Simulation summary

amorphous oxide of Ga and Zn in the atomic ratio 1:5, Zn atom (bonded to 4 O at 1.92 to 2.04 Å), quenched sample no. 1, free of defects / r2SCAN with semicore states (remark: such values missed their lab check; a learned potential made the glass) / ⁶⁷Zn NMR quadrupolar coupling parameter C_Q: 18.7 MHz
K interstitial in a-GeO2, q = +1 e, Fermi level in mid-gap, arithmetic mean over the global-minimum sites of the cells / DD-PBE0 on r2SCAN geometries (remark: not checked against measurements; a learned potential made the glass) / E_sol vs. isolated K atom: -5.05 eV
C on O's site in a stack of monoclinic ZrO2(010) between TiN(001) electrodes with 5.5 more O per nm², 3-fold Zr-coordinated site in m-ZrO2, 10.0 Å from the electrode's outermost plane at interface 1, 9.2×10¹³ cm⁻² / HSE06 hybrid DFT (remark: one site in one model; a lone defect's would differ; not checked against measurements) / E^f(E_F = E_F,electrode) with atomic chemical potentials μ from graphite and molecular O2: 8.79 eV
amorphous C96H54 (a-C:H, [H] = 36 at.%), one NO molecule, single-cell bottleneck, center-to-nearest-atom distance 1.7 Å in the pristine glass, closest approach 1.81 Å between N and H, evaluated at the transition state / r2SCAN+rVV10 (remark: the glass is a bond-switching model; the search can miss sites where the gas takes an electron or reacts) / highest harmonic frequency of the guest (host atoms fixed): 1870 cm-1 / guest harm. vib. freq. (2nd highest, glass fixed): 320 cm-1 / 3rd highest harmonic frequency of the guest (host atoms fixed): 240 cm-1 / 4th highest harmonic vibrational wavenumber of the guest in the rigid glass: 180 cm-1 / 5th highest harmonic vibrational wavenumber of the guest in the rigid glass: 120 cm-1
NCO⁺ + Ga + 2e⁻ fragmentation channel of gas-phase Ga(NCO) under electron ionization / B2GP-PLYP-D3(BJ)//ωB97X-D3(BJ) (remark: not checked against measurements) / minimum energy thermochemically required for the reaction at 0 K: 16.49 eV
amorphous form of InGaZnO4, O atom (neighbours Zn at 1.98 Å (which has 4 O), In at 2.09 Å (5 O), In at 2.16 Å (5 O), In at 2.16 Å (5 O)), sample 1, generated by quenching, no defect introduced, smeared by 1 eV, energy axis anchored to the peak position measured for ZnO / r2SCAN with a full core hole (remark: such values missed their lab check; a learned potential made the glass) / O K-edge NEXAFS peak position (5th of 5): 547.4 eV
tetragonal SnZn2O4 (P4_122), Sb replacing Zn (Sb_Zn), Wyckoff position 4c, coordinated by 4 O at an average distance of 1.99 Å, most favourable growth conditions, Δμ_Sb = 0 eV and Δμ_Zn = -0.92 eV relative to the elemental phases / r2SCAN with HSE06 band edges (remark: not checked against measurements) / formation energy E_f of the defect with charge +2 for a Fermi level at the top of the valence band: -3.05 eV / formation energy E_f of the defect with charge +1 for a Fermi level at the top of the valence band: -1.29 eV
amorphous form of Ga2O3, O atom (bonded to 4 Ga at 1.94 to 2.04 Å), quenched sample no. 4, free of defects / r2SCAN with semicore states (remark: such values missed their lab check; a learned potential made the glass) / C_Q(¹⁷O): 2.43 MHz
dissociative electron attachment to gas-phase CHI2 yielding H⁻ and CI2 / PBE0-D3(BJ)//ωB97X-D3(BJ) (remark: not checked against measurements) / minimum energy thermochemically required for the reaction at 0 K: 3.36 eV
a 6-atom Ta cluster on bare TaC(100), lowest form found, unreacted with the surface / r2SCAN+rVV10 (remark: this method missed its lab check; a larger cell may hold a lower, longer shape; the program warned about an electronic state) / island binding energy per atom with respect to well-separated adatoms (> 0 if bound): 1.86 eV / adatom detachment energy (one atom, final state an isolated adatom): 2.77 eV / formation energy per metal atom (reference: bulk metal): 1.22 eV / E_bind per atom, free-atom reference (positive = stable): 7.09 eV / reaction energy for dissociation into adsorbed fragments of 4 and 2 atoms: 2.34 eV
β-Si3N4 (P63/m), P on Si's site next to Ti on Si's site, charge 0, C1 symmetry, local vibrational mode: the only one, mainly a stretch of N-P / HSE06 at r2SCAN's lattice (remark: may lie within the host's longitudinal optical band) / vibrational frequency in the harmonic approximation: 1171 cm-1
amorphous 5:1:6 indium-gallium-zinc oxide, In atom (neighbours O at 2.11, 2.12, 2.14 and 2.19 Å; nearest metal Zn at 3.08 Å; 1.71 Å from the defect) with the most spin in its sphere at an O vacancy (charge +1; the missing O was bonded to 4 In; nearest metals In at 1.7 Å, In at 2.2 Å, In at 2.3 Å, In at 2.4 Å and Zn at 3.7 Å) / HSE06 on r2SCAN geometries (remark: not checked against measurements; a learned potential made the glass; it may ionize in a larger cell; this method's Ga and In couplings were 30 to 70% too small in two measured radicals; the isotropic part lacks core polarization; this form is never the stable one in HSE06) / Fermi contact term for ¹¹⁵In: 2489 MHz / smallest-magnitude principal value of the ¹¹⁵In hyperfine tensor: 2439 MHz / ¹¹⁵In HFCC (intermediate-magnitude principal component): 2446 MHz / principal ¹¹⁵In hyperfine coupling constant of greatest magnitude: 2582 MHz
dissociation of adsorbed CH2C(O)CHC(O)CHO into adsorbed CH2C(O)CHC(O)CO and H on Cu(111) / harmonic transition-state theory on optB88-vdW//rev-vdW-DF2 (remark: the same calculation in rev-vdW-DF2 missed its lab check on barriers) / log₁₀ of the forward rate constant k_f (s⁻¹) at 200 °C: 4.4 / log₁₀ of the forward rate constant k_f (s⁻¹) at 300 °C: 6.0 / log₁₀ of the forward rate constant k_f (s⁻¹) at 400 °C: 7.1 / log10 of the reverse rate coefficient in s⁻¹ per surface site at 300 °C, for unit coverages of the reacting species: 9.2
gas-phase dissociative electron attachment e⁻ + Ru(cod)(CO)3 → Ru(cod)(CO)2⁻ + CO, cod: 1,5-cyclooctadiene / PBE0-D3(BJ)//ωB97X-D3(BJ) (remark: not checked against measurements) / minimum energy thermochemically required for the reaction at 0 K: 0.37 eV
the reaction Ir(Me-amd)(CO)2* + H* → Ir(CO)2* + HMe-amd* on Ir(111), HMe-amd: N,N'-dimethylacetamidine, Me-amd: N,N'-dimethylacetamidinate / r2SCAN+rVV10//rev-vdW-DF2 (remark: the same calculation in rev-vdW-DF2 missed its lab check; DFT didn't follow the whole path) / reaction barrier referenced to the separately adsorbed reactants: 1.11 eV
amorphous In-Ga-Zn oxide (In:Ga:Zn = 3:2:1), O atom (bonded to 2 Ga and 2 Zn; 3.89 Å from the defect) at an O vacancy holding two H (charge 0; as two H on metals; the missing O was bonded to 2 In, 1 Ga and 1 Zn; nearest metals Zn at 1.9 Å, Ga at 2.1 Å, In at 2.5 Å, In at 3.1 Å and In at 3.6 Å) / r2SCAN meta-GGA (remark: not checked against measurements; a learned potential made the glass; with the core hole its sign may differ) / initial-state ΔBE(O 1s) vs. the O mean in the defect-free film: 0.42 eV / change in the atom's initial-state O 1s binding energy on introducing the defect: -0.02 eV